When Pt6GaBi (P4/mmm) is calculated with HSE06 hybrid DFT, the calculated bandgap is 0.0 eV.

When tetragonal MgTiPd$_{2}$Bi$_{2}$ (I$\bar{4}$2d, No. 122) is calculated with r2SCAN meta-GGA, the bulk modulus is 96 GPa.